Simulation summary

According to DFT (PBEsol), Fe substituting for Ti (15-fold site) in Ti5Si3 [P63/mcm] (1 in 20) has a lattice constant a of 7.389 Å, a lattice constant c of 5.057 Å, a mean distance from the doped site to its 15 nearest neighbours of 2.932 Å and a change in volume per atom of -1.177 %. According to DFT (r2SCAN), Sb_{S} in zinc-blende BeS (1 in 27) has a lattice constant a of 4.899 Å, a mean distance from the doped site to its 4 nearest neighbours of 2.345 Å and a change in volume per atom of 1.885 %. At the DFT (r2SCAN) level, Sc_{Fe} in rhombohedral BiFeO3 (1 in 8) shows a lattice constant a of 5.602 Å, a lattice constant c of 13.96 Å, a mean distance from the doped site to its 6 nearest neighbours of 2.099 Å and a change in volume per atom of 1.516 %. According to DFT (r2SCAN), CdGa2O4 [P-42m] has a lattice constant a of 4.336 Å and a lattice constant c of 5.231 Å.